| formula | system | theory | remark | result |
|---|---|---|---|---|
| a-InGaZnO4 obtained at a quenching rate of 3 K ps⁻¹ | O atom (bonded to 3 In and 1 Ga; 3.81 Å from the defect) at an O vacancy holding one H (charge -1; as H on metal; the missing O was bonded to 3 Ga; nearest metals Ga at 1.9 Å, Ga at 2.4 Å, Ga at 2.5 Å, Ga at 2.7 Å and Zn at 3.4 Å) | HSE06 on r²SCAN geometries | such values missed their lab check; a learned potential made the glass; it may ionize in a larger cell; metals trap two of the electrons, and in HSE06 such forms are almost never as stable as charge +1; the sign means little, as η is near 1 | quadrupole coupling C_Q of ¹⁷O -3.03 MHz |
| amorphous mixed oxide of indium, gallium and zinc in the atomic proportions 1:2:1 | O atom (bonded to 1 In, 1 Ga and 1 Zn; 2.83 Å from the defect) at an O vacancy holding two H (charge 0; as two H on metals; the missing O was bonded to 1 In, 2 Ga and 1 Zn; nearest metals Ga at 1.8 Å, Ga at 2.1 Å, In at 2.1 Å, Zn at 2.6 Å and Zn at 3.6 Å) | HSE06 on r²SCAN geometries | such values missed their lab check; a learned potential made the glass | quadrupole coupling C_Q of ¹⁷O 4.92 MHz |
| amorphous mixed oxide of indium, gallium and zinc in the atomic proportions 5:1:3 | O atom (bonded to 4 In; 2.47 Å from the defect) at interstitial H (charge -1; as H on metal; nearest metals In at 1.8 Å, In at 2.1 Å, Zn at 2.3 Å, In at 3.2 Å and In at 3.3 Å) | HSE06 on r²SCAN geometries | such values missed their lab check; a learned potential made the glass; usually not the lowest form at this charge; includes a lasting rearrangement of the glass | quadrupole coupling C_Q of ¹⁷O 3.67 MHz |
| amorphous Ga-Zn-O with Ga:Zn = 5:1 | O atom (bonded to 2 Ga and 1 Zn; 3.99 Å from the defect) at interstitial H (charge +1; as a hydroxyl; nearest metals Ga at 2.5 Å, Zn at 2.6 Å, Ga at 2.8 Å, Ga at 3.4 Å and Zn at 3.5 Å) | r²SCAN | such values missed their lab check; a learned potential made the glass; includes a lasting rearrangement of the glass | quadrupole coupling C_Q of ¹⁷O 5.45 MHz; field-gradient asymmetry η 0.59 |
| amorphous mixed oxide of indium, gallium and zinc in the atomic proportions 2:1:1 | O atom (bonded to 3 In and 1 Zn; 4.00 Å from the defect) at interstitial H (charge +1; as a hydroxyl; nearest metals Zn at 2.4 Å, Ga at 2.5 Å, In at 2.6 Å, In at 2.7 Å and In at 2.7 Å) | LAK on r²SCAN geometries | such values missed their lab check; a learned potential made the glass | quadrupole coupling C_Q of ¹⁷O 1.74 MHz |
| Ga2O3 in the amorphous state | O atom (bonded to 3 Ga; 3.04 Å from the defect) at an O vacancy (charge 0; the missing O was bonded to 3 Ga; nearest metals Ga at 1.5 Å, Ga at 1.7 Å, Ga at 2.0 Å, Ga at 2.8 Å and Ga at 3.1 Å) | LAK on r²SCAN geometries | such values missed their lab check; a learned potential made the glass | quadrupole coupling C_Q of ¹⁷O 5.69 MHz |
| amorphous In-Ga-Zn oxide (In:Ga:Zn = 4:2:3) | O atom (bonded to 1 In and 3 Zn at 1.98 to 2.08 Å), defect-free, quenched sample 2 | HSE06 on r²SCAN geometries | such values missed their lab check; a learned potential made the glass; the sign means little, as η is near 1 | quadrupole coupling C_Q of ¹⁷O -2.40 MHz |
| amorphous Ga-Zn-O with Ga:Zn = 1:1 | O atom (bonded to 1 Ga and 2 Zn; 2.59 Å from the defect) at interstitial H (charge -1; as a hydroxyl; nearest metals Ga at 2.3 Å, Zn at 2.5 Å, Zn at 2.8 Å, Zn at 2.9 Å and Zn at 3.0 Å) | LAK on r²SCAN geometries | such values missed their lab check; a learned potential made the glass; metals trap two of the electrons, and in HSE06 such forms are almost never as stable as charge +1; includes a lasting rearrangement of the glass | quadrupole coupling C_Q of ¹⁷O 4.23 MHz |
| amorphous In-Zn oxide (In:Zn = 2:1) | O atom (bonded to 2 In and 1 Zn; 3.08 Å from the defect) at an O vacancy (charge 0; the missing O was bonded to 3 In; nearest metals In at 1.6 Å, In at 2.0 Å, In at 2.3 Å, In at 3.6 Å and In at 3.6 Å) | LAK on r²SCAN geometries | such values missed their lab check; a learned potential made the glass; it may ionize in a larger cell | quadrupole coupling C_Q of ¹⁷O 4.29 MHz |
| amorphous In-Zn-O with In:Zn = 5:1 | O atom (bonded to 3 In at 2.02 to 2.13 Å), defect-free quenched configuration #2 | LAK on r²SCAN geometries | such values missed their lab check; a learned potential made the glass | quadrupole coupling C_Q of ¹⁷O 4.07 MHz |
| amorphous mixed oxide of indium, gallium and zinc in the atomic proportions 1:3:2 | O atom (bonded to 1 In, 1 Ga and 1 Zn; 3.39 Å from the defect) at an O vacancy (charge 0; the missing O was bonded to 2 In, 1 Ga and 1 Zn; nearest metals In at 1.4 Å, Ga at 1.6 Å, In at 2.5 Å, Zn at 2.6 Å and Ga at 3.7 Å) | HSE06 on r²SCAN geometries | such values missed their lab check; a learned potential made the glass | quadrupole coupling C_Q of ¹⁷O 5.08 MHz |
| amorphous In-Ga-O with In:Ga = 1:1 | O atom (bonded to 2 In and 1 Ga; to 3 In and 1 Ga without the defect; 1.46 Å from the defect) at interstitial H (charge +1; as a hydroxyl; nearest metals Ga at 2.4 Å, In at 2.7 Å, Ga at 2.8 Å, In at 2.9 Å and In at 3.1 Å) | LAK on r²SCAN geometries | such values missed their lab check; a learned potential made the glass; includes a lasting rearrangement of the glass | quadrupole coupling C_Q of ¹⁷O 2.33 MHz |